Calculated properties

Task: estimate the r²SCAN on r²SCAN+rVV10 geometries result for a surface Hf atom (bonded to 6 O, and to O of the adsorbate; 1.8 Å below the adsorbate-free surface's top heavy atom) beside intact adsorbed SiMe3(OH) on hydroxylated monoclinic HfO2 (-111) facet with 2.3 terminal OH and 2.3 μ-OH groups per nm² (areal coverage of 0.76 per square nanometer).
Answer: ground-state QTAIM charge of Hf 2.68 e and final-state partial charge on Hf from Bader analysis, including the charge of the core hole 2.82 e